First-principles data

* O4 Y2 (space group P31m): G0W0 from r2SCAN (with r2SCAN's spin-orbit coupling added) calculated least direct gap by G0W0 with spin-orbit coupling 6.54 eV, calculated excess of the least direct gap over the band gap by G0W0 with spin-orbit coupling 0.26 eV
* Sc2O3 (scandium oxide) (space group R-3c): G0W0 from r2SCAN calculated least direct gap by G0W0 with spin-orbit coupling 6.96 eV, calculated excess of the least direct gap over the band gap by G0W0 with spin-orbit coupling 0.15 eV
* Be1 Ga4 Ge1 P8 Sn1 Zn1 (space group P-42m): G0W0 from r2SCAN (with r2SCAN's spin-orbit coupling added) calculated least direct gap by G0W0 with spin-orbit coupling 1.67 eV, calculated excess of the least direct gap over the band gap by G0W0 with spin-orbit coupling 0.08 eV